Calculated properties

crystal	space group	case	functional	remark	result
α-quartz SiO2(0001) with 9.7 F per nm²	-	surface Si atom (bonded to 4 O; 3.0 Å below the surface's top heavy atom; one of 7 alike)	PBEsol ΔSCF on r2SCAN+rVV10 geometries	its lab check passed, but had no case like this	E_B(Si 2p3/2) (E_vac = 0, calibrated to one experimental line) 109.51 eV; XPS chemical shift of Si 2p3/2 from the substrate component 0.11 eV
ruthenium silicide (Ru₂Si)	#62	Si_Ru-V_Ru pair	r²SCAN	this method missed its lab check on diffusion in compounds; a lower path may exist	activation energy for migration along [100] 1.52 eV; activation energy for diffusion along a (formation + migration), stoichiometric crystal at 300 °C 3.74 eV; b-axis migration barrier 1.32 eV; activation energy Q for diffusion ∥ b, defect formation energy plus migration barrier, stoichiometric compound at 300 °C 3.54 eV; activation energy for b-axis migration, measured from the lowest-lying metastable configuration on the path 1.08 eV; migration barrier along c 1.52 eV
dissociation of adsorbed Nb(N(CH₃)₂)3 into adsorbed Nb(N(CH₃)₂)2 and N(CH₃)₂ on Si-terminated NbSi₂(101̄2)	-	-	harmonic transition-state theory on RPBE//rev-vdW-DF2	the surface itself rearranges; the barrier may be too low, as DFT didn't follow the whole path	log10 k_fwd (s⁻¹) at 200 °C 1.4; log10 k_fwd (s⁻¹) at 300 °C 3.4; log10 k_fwd (s⁻¹) at 400 °C 4.8; base-10 logarithm of the per-site reverse rate constant in s⁻¹ at 300 °C and unit coverages 1.3
amorphous Si₃N₄ with 4.3×10¹⁴ cm⁻² NH₂ and 4.3×10¹⁴ cm⁻² NH	-	(3-aminopropyl)triethoxysilane adsorbed, in-plane cell area 1.16 nm², pressure of the gas 10 Pa	transition-state theory on HSE06-D3(BJ)//r2SCAN+rVV10	not checked against measurements; crowded by its periodic images; one patch of a glass that a learned potential made; the slab has a lower form	log10 θ_mol,eq (fractional, non-reactive) at 250 °C -3.7
CaCu5-type YCu5	P6/mmm	-	r2SCAN with spin–orbit coupling + Boltzmann transport	the same calculation in r2SCAN missed its lab check	a-axis phonon-limited resistivity at 373 K 15.7 μΩ·cm; ρ_c(373 K), phonon-limited 7.16 μΩ·cm; average electrical resistivity over crystal directions at 373 K, phonon scattering only 11.2 μΩ·cm
Cl on O's site in amorphous In-Zn oxide (In:Zn = 2:1)	-	at an O site originally bonded to In at 2.13 Å, In at 2.17 Å, In at 2.18 Å, In at 2.24 Å	r²SCAN	a learned potential made the glass; not checked against measurements; one site in one model	reaction energy ΔE for V_O (charge +2) + ½Cl₂ → filled site (charge +1) with E_F at the conduction band minimum (negative if favourable) -0.52 eV
adsorbed tungsten cluster of 3 atoms on clean α-Al₂O₃(0001)	-	lowest total energy among the structures sampled, no cluster-surface reaction	rev-vdW-DF2	the same calculation in r2SCAN+rVV10 missed its lab check; the flat form isn't level	energy gain per atom on clustering of isolated adatoms (positive if clustering is favorable) 2.67 eV; detachment energy of one atom to an isolated adatom 4.54 eV; formation energy per atom relative to the bulk metal 3.54 eV; binding energy per atom relative to free atoms (positive = bound) 5.19 eV
gaseous In(OH)	-	name: hydroxoindium	ωB97M-V//ωB97X-D3(BJ)	not checked against measurements; more diffuse functions might bind the anion more	adiabatic electron affinity (AEA) 0.03 eV; anion vertical electron detachment energy (VEDE) 0.10 eV
amorphous-phase InGaZnO₄	-	In atom (with a share of the trapped electrons; neighbours O at 2.11, 2.11, 2.13 and 2.28 Å; nearest metal In at 3.11 Å; 2.1 Å from the defect) at an O vacancy (charge 0; the missing O was bonded to 2 In, 1 Ga and 1 Zn; nearest metals In at 1.9 Å, Zn at 2.0 Å, Ga at 2.0 Å, In at 2.1 Å and Zn at 3.3 Å)	LAK ΔSCF on r2SCAN geometries	not checked against measurements; a learned potential made the glass	In 3d BE shift vs. mean In BE of the defect-free film -0.23 eV
defect complex V_O + 2 F near the heterointerface of an amorphous Al₂O₃ film on amorphous In₃GaZn₂O₈	-	distance from interface 1 into the amorphous Al₂O₃: 0.4 Å	r²SCAN	one site in one model; not checked against measurements	total detachment energy of 2 F to free atoms at unchanged charge state 0 11.96 eV
a-SiOC (9 at.% C, H-free, Si₄₂C₁₀O₆₄ supercell)	-	reaction Si-C + NH3 → Si-NH2 + H-C of one molecule with one Si-C bond, Si–C 1.89 Å, one bond taken as typical, target Si linked to 3 O and 1 C, outgoing C linked to 4 Si at 107°/114°/117° to the bond	r2SCAN+rVV10	the glass is a bond-switching model	ZPE(TS) − ZPE(free gas) − ZPE(empty glass) 0.08 eV; ZPE correction to the reaction energy (from the gas-phase molecule and pristine glass) 0.13 eV
the gas-phase dissociative ionization e⁻ + V(NH2) → V + NH2⁺ + 2 e⁻	-	-	PBE0-D3(BJ)//ωB97X-D3(BJ)	not checked against measurements; a ground state's spin is unsure	thermodynamic energy threshold E_thr at 0 K 14.88 eV
Lu₂Ni₂In intermetallic	#65	r2SCAN-optimized geometry with lattice parameters c < a < b	PBEsol + Boltzmann transport with a constant mean free path	not checked against measurements	three-axis-averaged transverse orbital Δρ/ρ(0) at Bℓ = 100 T nm (ℓ the mean free path) 1.9 %; three-axis-averaged transverse orbital Δρ/ρ(0) at Bℓ = 1000 T nm (ℓ the mean free path) 48 %; orbital magnetoresistance with field parallel to current (average of three axes, B times mean free path = 100 T nm) 0.78 %; orbital magnetoresistance with field parallel to current (average of three axes, B times mean free path = 1000 T nm) 15 %
the aqueous cleavage of the Si-Si bond of SiH2(SiH3)-SiH3 (a cluster model of silicon) by F⁻	-	1 further explicit water, etchant at 1 mol/L, associative path	ωB97M-V/C-PCM//B3LYP-D4	this method missed its lab check; rough, as its top isn't a saddle; with so few waters the separated reactants lie too high, so the etchant seems too reactive	overall free-energy barrier ΔG‡ (25 °C, largest climb from the reactants or any earlier minimum) 55.0 kJ mol⁻¹; log10 k (Eyring, per bond, k in s⁻¹, 25 °C, 1 M etchant) 3.2
clean (010) face of orthorhombic NiSi (Pnma, shortest axis b)	-	surface Si atom (bonded to 4 Ni and Si, and to C of the adsorbate; 0.1 Å above the adsorbate-free surface's top heavy atom) beside intact adsorbed hexafluoroacetylacetone (enol), at a coverage of 0.89/nm²	PBEsol ΔSCF on r2SCAN+rVV10 geometries	its lab check passed, but had no case like this; the thin slab distorts; the surface is metastable, as it has a lower form	Fermi-referenced Si 2p3/2 XPS binding energy calibrated to a single measured peak 99.72 eV; XPS chemical shift of Si 2p3/2 from the substrate component -0.05 eV
gaseous Ni(MeCp)2⁺	-	cation of: bis(methylcyclopentadienyl)nickel	ωB97M-V//ωB97X-D3(BJ)	-	spin degeneracy of the electronic ground state 2